First-principles data

| formula | space group | case | functional | ionization potential [eV] |
|---|---|---|---|---|
| Ag2HgSI2 | Cmc21 | (100) surface, 6.8 Å film | DFT-HSE06 | 6.5 |
| BaMoF6 | #166 | (11-20)-oriented surface, 7.5 Å film | DFT-r2SCAN | 5.6 |
| Cd2SSe | #122 | (110)-oriented surface, 4.2 Å film | vdW-DF-cx | 6.0 |
| Rb2CaZn2Se4 | #12 | (010)-oriented surface, 6.2 Å film | DFT-PBEsol | 3.5 |